Simulation summary

We ran PBEsol on PbSiGe<sub>2</sub> (space group Pmm2) (uniaxial strain ∥ [100]: +0.8%) and found that its density of states within about 0.2 eV of the Fermi level is 0.075 states/eV per atom, its energy relative to the unstrained cell is 0.417 meV/atom and its uniaxial stress, positive in tension is 0.655 GPa.

We ran PBEsol on LaPd<sub>2</sub>Al<sub>3</sub> (space group P6/mmm) and found that its bulk modulus is 115 GPa.

When Mg<sub>2</sub>SSe (space group P4/mmm) (uniaxial strain ∥ [110]: -1.5%) is calculated with PBE (remark: without LO-TO splitting), the highest zone-center phonon frequency is 262 cm-1.

We ran r2SCAN+rVV10 on InB<sub>2</sub>N<sub>3</sub> (space group C2/m) and found that its theoretical band gap is 0.30 eV.

We ran MS2 on a sheet of TaS2 and found that its work function is 5.15 eV.

We ran LDA on tetragonal SnO (remark: without LO-TO splitting) and found that its highest zone-center phonon frequency is 473 cm-1.

We ran MACE-MPA-0 (machine-learned potential) on CuPt-ordered In2PAs (space group R3m) (-2% biaxial strain in the (0001) plane) and found that its lowest optical phonon at the zone centre (negative if imaginary) is 51.13 cm⁻¹.

We ran LDA on GeSc<sub>2</sub>Se<sub>2</sub>Te<sub>2</sub> (space group R3m) (+3% biaxial strain parallel to (0001), zero out-of-plane strain) and found that its density of states within about 0.2 eV of the Fermi level is 0.233 states/eV per atom.

When an isolated sheet of C (in-plane strain: +3%, biaxial) is calculated with PBEsol (remark: doubtful), the work function is 4.55 eV.

When K<sub>2</sub>EuIn<sub>7</sub> (space group Cmcm) is calculated with PBE+U, the lattice constant a is 5.111 Å, the lattice constant b is 12.11 Å and the lattice constant c is 20.14 Å.

When CdHgBe<sub>3</sub>Se<sub>5</sub> (space group Imm2) (uniaxial strain ∥ [100]: -1.2%) is calculated with MACE-MPA-0+D3(BJ) (machine-learned potential), the volume is 20.9 Å³/atom.

We ran PBE on Nb<sub>2</sub>WMo (space group Pmm2) ((001)-plane biaxial strain: +1%) and found that its lattice constant a is 3.260 Å, its lattice constant b is 4.612 Å, its lattice constant c is 9.074 Å, its density is 11.33 g/cm³, its mean distance to the nearest neighbour is 2.768 Å and its shortest distance from Nb to its first shell of neighbours is 2.777 Å.

We ran GFN1-xTB (tight binding) on Ti3HfCN3 (space group R3m) (+2% biaxial strain in the (0001) plane) and found that its volume is 10.0 Å³/atom.

When BaLiTeF (space group P4/nmm) is calculated with r2SCAN, the volume is 24.7 Å³/atom.

We ran r2SCAN+D4 on CaCdBr4 (space group P2/m) and found that its volume is 31.0 Å³/atom.

When Pb6S3SeTe2 (space group C2/m) (-1% biaxial strain in the (100) plane) is calculated with LDA, the energy relative to the unstrained cell is 1.947 meV/atom and the mean in-plane stress, positive in tension is -1.167 GPa.

We ran PBE on Fe<sub>2</sub>Co<sub>3</sub>Ni<sub>3</sub> (space group Pmmm) ((001)-plane biaxial strain: +1.5%) and found that its volume is 11.2 Å³/atom.

We ran PBE on CdZn<sub>2</sub>Se<sub>2</sub>Te (space group Imm2) (remark: doubtful: it includes the strain energy of another functional's geometry) and found that its formation energy is -0.34 eV/atom.

We ran PBEsol on an isolated sheet of AlBSb<sub>2</sub> and found that its mean distance to the nearest neighbour is 2.256 Å, its height between the outermost atoms is 0.000 Å, its lattice constant a is 3.989 Å, its lattice constant b is 7.187 Å and its mean distance from the Sb site to its first shell of neighbours is 2.201 Å.

We ran vdW-DF-cx on ZrNbCN (space group P4/mmm) (uniaxial strain ∥ [001]: -0.5%) and found that its density of states within about 0.2 eV of the Fermi level is 0.361 states/eV per atom, its mean Fermi velocity is 7.807 10⁵ m/s, its energy relative to the unstrained cell is 0.607 meV/atom and its uniaxial stress, positive in tension is -3.246 GPa.

We ran PBEsol on SiGe (space group Pmma) (at 3 gigapascals) and found that its longest distance from Si to its first shell of neighbours is 2.380 Å and its change in volume is -3.340 %.

When Ni<sub>2</sub>Ti<sub>2</sub>N<sub>3</sub>F<sub>3</sub> (space group R3) is calculated with PBE, the volume is 11.5 Å³/atom.

We ran PBE on Na<sub>2</sub>SeO (space group P-6m2) (at 5 gigapascals) and found that its lattice constant a is 4.134 Å, its lattice constant c is 9.287 Å, its density is 3.405 g/cm³, its mean distance to the nearest neighbour is 2.316 Å, its shortest distance from Se to its first shell of neighbours is 2.470 Å and its longest distance from Se to its first shell of neighbours is 2.809 Å.

We ran r2SCAN on tetragonal LaC2 (space group I4/mmm) (+1.6% uniaxial strain along [001]) and found that its theoretical band gap is 0.00 eV. In experiments on unstrained LaC2 (tI6 (CaC2 type), I4/mmm), the band gap is 0 eV (a metal, no gap).